First-principles data

Formula; Symmetry; Case; Functional; Remark; Result
2H-MoS2; P63/mmc; C on S's site next to Re on Mo's site, 2H polytype, at the measured lattice, charge -1, atom: Re with 1 C at 1.97 Å and 5 S at 2.40 to 2.41 Å, part of the defect; r²SCAN; -; ground-state Bader charge of Re 1.06 e
amorphous In-Zn oxide (In:Zn = 2:1); -; H on metal at an O vacancy holding one H (charge +1); r²SCAN; "such values missed their lab check, which had only other elements; a learned potential made the glass; some sites aren't minima in HSE06; some sites include a lasting rearrangement of the glass"; "²H quadrupole coupling e²qQ/h (C_Q), average magnitude over 24 sites 0.052 MHz; ²H nuclear quadrupole coupling constant C_Q (absolute value, minimum over 24 sites) 0.022 MHz; upper end of the range of ²H C_Q magnitudes at 24 sites 0.084 MHz; 1σ variation over 24 sites in the unsigned ²H NMR quadrupolar coupling C_Q 0.014 MHz; average of abs(C_Q) for hydrogen-2 over the 15 sites where it is bound to 2 In 0.053 MHz; mean magnitude of the nuclear quadrupole coupling constant C_Q of ²H over the 3 sites bonded to 2 In and 1 Zn 0.038 MHz"
α-quartz SiO2; P3221; interstitial B, net spin 1 μB at charge 0 and 0 μB at charge -1, in a metastable form at charge -1; HISS; "one charge is never the lowest (negative U); a lower electronic state was found; such values missed their lab check"; "vertical optical transition energy for electron ionization at q = -1 4.83 eV; vertical transition energy for radiative hole capture, initial charge state -1 4.14 eV"
Sb-doped InGaZnO4 (R3m, 4% of In sites, 4.9×10²⁰ cm⁻³); -; gallium and zinc occupying different crystal layers, neutral dopant superlattice, r2SCAN cell parameters of the undoped host, SOC excluded; r²SCAN; not checked against measurements; "calculated band centre of the Sb s gap band above the VBM 1.51 eV; calculated Sb s gap-state band bottom, measured from the valence-band maximum 1.45 eV; calculated top of the Sb s level in the gap above the valence band edge 1.56 eV; Sb s defect-level occupancy in the gap 100 %; share on Sb of the Sb s level in the gap 29 %"
parallel-plate capacitor of wurtzite-type Al0.67Sc0.33N(0001) with both Mo(110) plates grounded; -; 8 cation planes thick, ordered alloy with zigzag chains of the rarer cation, bcc Mo strained to fit the film, abrupt single-domain model, with Nb in place of the metal of the electrode's first plane at its top interface, polarized toward the top interface, planes counted from the interface that the polarization points away from; r2SCAN+rVV10; not checked against measurements; "mean cation Bader charge q_Bader in cation plane 7 2.22 e; mean cation Bader charge q_Bader in cation plane 8 1.90 e"
4H-carborundum; P63mc; N-vacancy pair (N_C–V_Si), on a hexagonal C lattice site and a quasi-cubic Si lattice site, total spin moment 1 μB in the 0 charge state and 2 μB in the -1 charge state; DD-r2SCAN + one-dimensional multiphonon theory with HSE06 coupling; "may be a broken-symmetry spin state; other routes probably dominate; depends on where the coupling is taken; such values missed their lab check badly, and real capture can be far faster"; σ_p(T = 300 K) for direct multiphonon capture of a hole at a defect of charge -1 2.9e-22 cm²
reaction Al(N(CH3)3)* → Al* + N(CH3)3* on Rh(111) precovered with 9.9 AlCl per nm²; -; slab cell with a surface area of 1.01 nm²; rev-vdW-DF2; "this method puts whole depositions too far uphill; the surface itself rearranges; the layer rearranges into a higher form than its reference, and a lower one may exist; an adsorbed state may be short-lived"; reaction energy for separately adsorbed reactants and products -0.50 eV
copper cluster (n = 5) on a bare RuO2(110) substrate; -; lowest-energy isomer identified, without surface reaction; r2SCAN+rVV10; "this method missed its lab check; the slab's magnetism may be an artefact"; "average adatom–adatom binding energy per atom of the cluster, isolated-adatom reference (positive = attractive) 0.84 eV; energy required to detach a single atom from the cluster onto the bare surface as an isolated adatom 1.09 eV"
gaseous Ni(NH3); -; name: amminenickel; binary-encounter-Bethe (BEB) theory on G0W0 levels//ωB97X-D3(BJ); "not checked against measurements; a ground state's spin is unsure; spin-contaminated"; "maximum total EI cross section 9.76 Å²; electron energy at the peak of the ionisation cross section 78 eV"
*HCOOH → *COOH + *H on C6H6*-precovered Mo(110), 1.7 C6H6* nm⁻²; -; slab cell with a surface area of 1.75 nm²; r2SCAN+rVV10//rev-vdW-DF2; "the same calculation in rev-vdW-DF2 missed its lab check on clean surfaces' barriers; the barrier may be too high, as the path starts above the reactants' lowest state; the clean surface's cell may differ in width"; transition-state destabilization relative to the clean surface, both energies referenced to the gas (positive = less stable) -0.05 eV
ordered Hf0.5Zr0.5O2; P-1; Co at the Zr position (Co_Zr), chemically ordered alloy; HSE; -; "minimum Co–O interatomic distance in charge state -2 2.06 Å; Co displacement from the ideal lattice site, charge state -2 0.08 Å"
aluminum cluster (n = 2) on a bare RuAl(110) substrate; -; lowest-energy isomer identified, without surface reaction; RPBE; the same calculation in r2SCAN+rVV10 missed its lab check; "average adatom–adatom binding energy per atom of the cluster, isolated-adatom reference (positive = attractive) 0.03 eV; energy required to detach a single atom from the cluster onto the bare surface as an isolated adatom 0.05 eV; E_f/atom, referenced to the bulk metal -0.64 eV; binding energy per atom relative to free atoms (positive = bound) 3.80 eV"
OH-terminated α-Al2O3(1-102) with terminal and bridging OH densities of 4.1 and 4.1 nm⁻², respectively; -; "surface Al atom (bonded to 5 O, and to F of the adsorbate; 1.6 Å below the adsorbate-free surface's top heavy atom) beside reacted HF (split into F (on Al) and H (on O)), adsorption density 0.82 nm⁻²"; HSE06 ΔSCF on r2SCAN+rVV10 geometries; "its lab check passed, but had no case like this; other products may be lower"; ΔBE(Al 2p3/2) vs. the substrate peak 0.41 eV
one F atom on free-standing graphene with a divacancy whose 4 rim atoms each carry one H; -; -; r2SCAN+rVV10; barely checked against measurements; "E_b (most stable site, vs. free atom, positive when bound) 2.54 eV; adsorption energy referenced to ½ F2, at the deepest site -1.70 eV; energy of the deepest site relative to adsorption on the pristine sheet -1.03 eV"
AlH(CH3)2 adsorbed on the F-precovered (9.8 nm⁻²), Al/Ir-terminated IrAl(110) surface; -; slab cell with a surface area of 1.02 nm²; rev-vdW-DF2; "the surface itself rearranges; the layer rearranges into a higher form than its reference, and a lower one may exist; an adsorbed state may be short-lived; it may split as it lands; the layer has a lower arrangement that the search missed; the search may have missed a lower arrangement of the layer; may include a further rebuilding of the surface"; "net charge of the adsorbed species by Bader analysis 1.16 e; work function shift upon adsorption -0.44 eV; wavenumber of the stiffest harmonic adsorbate mode 3031 1/cm"
the transition state for diffusion of B into the Al/Co-terminated CoAl(110) surface; -; 1.5 B atoms/nm², between its most stable site up to 2.15 Å deep and that 2.15 to 4.3 Å deep; rev-vdW-DF2; -; "maximum host-atom displacement Δr_max 0.57 Å; energy cost of distorting the host lattice 2.40 eV"
a-InGaZnO (In:Ga:Zn = 4:2:3); -; "Zn atom (bonded to 4 O; 3.52 Å from the defect) at an O vacancy with one H 2.2 Å away (charge -1; as H on metal; the missing O was bonded to 2 In and 2 Ga; the metals nearest to the vacant site are In at 1.5 Å, Zn at 1.7 Å, In at 2.3 Å, Ga at 2.8 Å and Ga at 3.7 Å)"; HSE06 on r2SCAN geometries; "such values missed their lab check; a learned potential made the glass; metals trap two of the electrons, and in HSE06 such forms are almost never as stable as charge +1"; ⁶⁷Zn quadrupole coupling C_Q (eQV_zz/h) -22.3 MHz
m-hafnium dioxide; -; vacancy-H pair (V_O–H_i), on O bonded to 3 Hf at 2.08 Å on average, magnetization 1 μB per cell at charge +2 and 0 μB per cell at charge +1, not the lowest-energy form at charge +1; r²SCAN; "one charge is never the lowest (negative U); the pair isn't bound at some charges; such energies were too low in their lab check"; "vertical transition energy for radiative electron capture, initial charge state +2 0.41 eV; vertical optical transition energy for electron ionization at q = +1 2.33 eV"
fluorinated rutile SnO2(110), with 9.3 F per nm²; -; reaction SnH3* + F* + SiH4(g) → SnH4* + SiH3F(g) at a top Sn atom (originally bonded to 5 O and 1 F), 1.29 nm² cell; ωB97M-V//r2SCAN+rVV10; "not checked against measurements; a state may be metastable; sensitive to the slab's thickness; the last uptake includes an O atom's return to its site"; ΔE_rxn for the ligand-uptake step 0.02 eV
ordered Sc0.125Al0.875N; Cm; interstitial As atom (As_i), chemically ordered alloy; DD-RSH-CAM; "a lower state may be missing; not converged with the cell's size; this method missed its lab check"; "acceptor level (1−/0) above E_v 3.65 eV; acceptor level (1−/0) below E_c 2.36 eV"
amorphous In-Ga-Zn oxide (In:Ga:Zn = 1:1:2); -; "Ga atom (neighbours O at 1.81, 1.82 and 1.86 Å; nearest metal Ga at 2.85 Å; 1.35 Å from the defect) at an O vacancy with one H 3.4 Å away (charge 0; as H on metal; the missing O was bonded to 2 Ga and 1 Zn; the metals nearest to the vacant site are Ga at 1.3 Å, Ga at 2.0 Å, Zn at 2.6 Å, Zn at 3.1 Å and Zn at 3.4 Å)"; LAK on r2SCAN geometries; "a learned potential made the glass; this form is never the stable one in HSE06"; "local s spin magnetization inside the PAW sphere 0.019 electrons; atomic p spin population (PAW sphere) 0.052 electrons; d-projected spin population within the atomic PAW sphere 0.017 electrons"
β-Si3N4(0001) with 6.0 NH2 and 6.0 NH per nm²; -; band of the Si-N stretch of NH2 bonded to Si (2 modes per cell) at the reacting site after the step N-H* + Si(nPr)(OMe)3 → N-Si(nPr)(OMe)2* + MeOH, 1.5 nm² cell; rev-vdW-DF2; "not checked against measurements; the product may have lower forms"; surface-normal component of the infrared intensity per cell 23 km/mol
Si-N bond-breaking reaction in wet etching of silicon nitride (modeled as a Si(OH)2F-NHSiH3 cluster) by aqueous HF2⁻ with NH4⁺; -; associative reaction path, 1 M etchant as a preformed complex, 3 added explicit waters; PBE0-D3(BJ)/SMD//B3LYP-D4; "this method missed its lab check; the change with temperature is unreliable; ωB97M-V's Si-N barriers are far below those from measured etch rates"; log10 of the Eyring rate constant per bond (s⁻¹) at 80 °C and 1 M preassociated etchant 4.6
monoclinic zirconium oxide; P21/c; Ga-N pair (Ga_Zr–N_O), charge +3, spin 1/2, on the O site with 3 Zr at a mean 2.09 Å, about C1 symmetry, nucleus: O with 1 N at 1.35 Å and 2 Zr at 2.19 to 2.31 Å, 1.35 Å from the atom with the most spin; r2SCAN on HSE06 geometries; in a test radical the isotropic part was over 25% off the all-electron value; "isotropic ¹⁷O HFCC -18.9 MHz; uniaxial hyperfine constant b of the oxygen-17 nucleus (A∥ = a + 2b) -22.5 MHz"
a-InGaZnO (In:Ga:Zn = 2:3:1); -; "Ga atom (bonded to 5 O; 3.80 Å from the defect) at an O vacancy holding one H (charge +1; as H on metal; the missing O was bonded to 1 In, 1 Ga and 1 Zn; nearest metals In at 1.7 Å, Zn at 2.1 Å, Ga at 2.4 Å, In at 3.2 Å and In at 3.4 Å)"; r²SCAN; "such values missed their lab check; a learned potential made the glass; includes a lasting rearrangement of the glass; the sign means little, as η is near 1"; "gallium-71 quadrupolar coupling C_Q 10.3 MHz; asymmetry parameter of the nuclear quadrupole interaction 0.93"
polar orthorhombic (Pca21) HfO2 with Gd on 6.25% of the cation sites and compensating vacancies on 1.56% of the O sites; -; (001) film at -1% biaxial strain, one quasi-random Hf30Gd2O63 cell, lowest unconstrained path found for polarization reversal in 32 formula units; GGA-PBEsol; "not checked against measurements; the path passes a structure below both polar states"; switching barrier E_b 30.0 meV per formula unit
titanium substituting for Co at the Σ9 (221)[1-10] symmetric tilt grain boundary in fluorite CoSi2; -; solute coverage 0.79 atoms/nm²; r²SCAN; not checked against measurements; segregation energy at the most favourable site relative to the corresponding bulk CoSi2 site, negative if bound -2.04 eV
the gas-phase abstraction Ru(Me-amd)2(CO)2 + OH → Ru(CH3NC(CH2)NCH3)(Me-amd)(CO)2 + H2O; -; Me-amd: N,N'-dimethylacetamidinate; ωB97M-V//ωB97X-D3(BJ); -; "κ_Eckart (highest TS, 100 °C) 1.4; κ_Eckart (highest TS, 200 °C) 1.2; κ_Eckart (highest TS, 300 °C) 1.2; κ_Eckart (highest TS, 400 °C) 1.1"
gas-phase oxidative addition of HI to Mo(C6H6)(CO)2 to form MoH(C6H6)I(CO)2; -; -; PBE0-D3(BJ)//ωB97X-D3(BJ); "the same calculation in ωB97M-V missed its lab check on transition metals' reaction enthalpies; the path may end in a higher isomer of the product"; ΔH_rxn at 298 K -188.1 kJ/mol
polar orthorhombic Pca21 phase of HfO2 with sulfur on 1.56% of the anion sites; -; at zero stress, Hf32O63S supercell without domain walls, tensor axes: 1 long axis, 3 along P (P = 0 in fluorite); r2SCAN+rVV10; not checked against measurements; "C11 406 GPa; C22 404 GPa; C33 389 GPa; C23 132 GPa; C13 116 GPa; C12 160 GPa"
the reaction SiBr3I* → SiBr3* + I* on Si/Ti-terminated C54-TiSi2(131) (axes a < b < c); -; -; harmonic transition-state theory on RPBE//rev-vdW-DF2; "an adsorbate has partly split; it probably has a faster way to split; no saddle, as the path falls straight to the products"; "decadic logarithm of the forward rate coefficient in s⁻¹ at 200 °C 12.5; decadic logarithm of the forward rate coefficient in s⁻¹ at 300 °C 12.5; decadic logarithm of the forward rate coefficient in s⁻¹ at 400 °C 12.5"
a-InGaZnO (In:Ga:Zn = 1:4:1); -; "Ga atom (neighbours O at 1.79, 1.81 and 1.86 Å; H at 1.71 Å; nearest metal Zn at 3.05 Å; 1.71 Å from the defect) at an O vacancy holding one H (charge +1; as H on metal; the missing O was bonded to 1 In, 1 Ga and 1 Zn; nearest metals Ga at 1.9 Å, In at 2.1 Å, Zn at 2.2 Å, Ga at 3.5 Å and Zn at 3.6 Å)"; r²SCAN; "not checked against measurements; a learned potential made the glass; without the cell's charged background, about 0.2 eV higher per unit of positive charge; with the core hole its sign may differ"; "Ga 1s binding energy shift without final-state effects, relative to the Ga average in the defect-free film 0.28 eV; initial-state Ga 1s core-level binding energy shift relative to the same atom in the defect-free structure 0.81 eV"